{"compound": "CuZn5O6", "space_group": "Cm, #8", "method": "GGA-PBE", "remark": "doubtful", "density of states within about 0.4 eV of the Fermi level [states/eV per atom]": 0.266, "spin polarisation near the Fermi level [%]": -62.94, "largest spin moment on one atom [μB]": 0.568}
{"compound": "PdNi6Cu2Sn3", "space_group": "P-3m1, #164", "system": "6 GPa", "method": "r²SCAN", "density of states within about 0.4 eV of the Fermi level [states/eV per atom]": 0.519}